Simulation summary

Task: estimate the MACE-MPA-0 (machine-learned potential) result for Hf3ZrTe4SSe3 (Cm) (remark: doubtful: it includes the strain energy of another functional's geometry).
Answer: energy of mixing from Hf3ZrS5Se3 and Hf3ZrTe5Se3 in the Cm structure 16.24 meV/atom